First-principles data

* regular Si-Si bond with added H near the interface of SiO₂ on Si₀.₇₅Ge₀.₂₅(001) strained to Si, in the Si₀.₇₅Ge₀.₂₅, 1.5 Å away from interface 1: r²SCAN (remark: one site in one model; the passivant doesn't stay bonded at the defect; the defect moves or rebonds away from this site; the same calculation in HSE06 missed its lab check) E(0/-1) − E_V, with E_V of Si₀.₇₅Ge₀.₂₅ 0.50 eV